Simulation summary

compound & symmetry & case & method & remark & net spin moment of the cell [μB] & largest spin moment on one atom [μB] \\
\hline
O3-CoNaO$_2$ & - & V$_{\mathrm{Na}}^{×}$ defect, 28-atom cell & r²SCAN & - & 1 & 0.115 \\
ordered GaSe$_{0.5}$S$_{0.5}$ & R3m, no. 160 & Cl$_{\mathrm{S}}$ defect (site 1 of 2), 1 in 8 & PBEsol+D3 & doubtful: the moment doesn't fit the electron count, so bands are partly filled on this k-mesh & 0.595 & 0.033 \\
Zr3S4Se2 & - & neutral Se vacancy in a sheet, 27-atom cell & LDA & doubtful & 0.499 & 0.045 \\
Fe2Ga3Al3 & P2/m & neutral Ga vacancy (site 1 of 3), 32-atom cell & PBE & doubtful: the moment doesn't fit the electron count, so bands are partly filled on this k-mesh & 2.88 & 1.137 \\